Q: What does r2SCAN give for Rh4Fe3(20-1) (space group C2/m, no. 12)?
A: The surface energy per unit area is 2.24 J/m^2.

Q: What does r2SCAN+rVV10 give for CdNa4O3(103) (space group I-4m2, no. 119) (remark: may be polar)?
A: The surface energy per unit area is 0.59 J/m^2.

Task: estimate the r2SCAN result for Pb3Zr5O(10-12) (space group P63/mcm, no. 193).
Answer: surface energy per unit area 1.18 J/m^2

Q: What does r2SCAN give for the (11-2) surface of Na2Se2O7 (space group C2/c)?
A: The surface energy per unit area is 0.28 J/m^2.

Task: estimate the r2SCAN+D4 result for Ir2Si3Te3(10-11) (space group R-3, no. 148).
Answer: surface energy per unit area 1.14 J/m^2

Task: estimate the r2SCAN+U result for MnCdO3(01-12) (space group R-3c, no. 167) (remark: may be polar).
Answer: surface energy per unit area 1.28 J/m^2

Q: What does r2SCAN+rVV10 give for Zn3Hg4MgS8(110) (space group P-4, no. 81)?
A: The surface energy per unit area is 0.53 J/m^2.

Task: estimate the r2SCAN result for Mn2Mg3Ge2Te7(11-20) (space group P3m1, no. 156).
Answer: surface energy per unit area 0.34 J/m^2